| formula | symmetry | system | method | remark | result |
|---|---|---|---|---|---|
| Ru (ruthenium) | P63/mmc | pair of substitutional titanium (replacing ruthenium) and interstitial oxygen atoms, pair at 1.86 Å in a cell of 96 lattice sites, no bridging host atoms, 3 Ru in the first shell of O | RPBE on rescaled r2SCAN geometries | not checked against measurements | Eb (positive if bound) 0.967 eV |
| (101) surface of α-cristobalite SiO2 with a single-silanol density of 4.9 nm⁻² | - | etch step (*O)3SiF + HF(g) → (*O)2SiF2 + *OH (HF breaking the Si-O back bond; biaxially strained by -2%), 1.57 nm² surface cell | rev-vdW-DF2//r2SCAN+rVV10 | not checked against measurements | adsorption energy E_ads before reaction (negative = exothermic) -0.64 eV; energy change on forming the product from the separated reactants 0.19 eV; ΔE_rxn (separated reactants → product, best site found) -0.39 eV |
| zinc blende ZnO co-doped with 16.7% Na and 16.7% Y on the cation sites | - | no applied stress, one SQS realization with cell contents Zn32Na8Y8O48 | HSE06 on r2SCAN+rVV10 geometries | this method missed its lab check | calculated band gap (counting any defect levels) 2.94 eV |
| In2O3 (amorphous) | - | O atom (bonded to 3 In at 2.01 to 2.11 Å), no defects, quench #7 | LAK on r2SCAN geometries | such values missed their lab check; a learned potential made the glass | C_Q(¹⁷O) 4.60 MHz |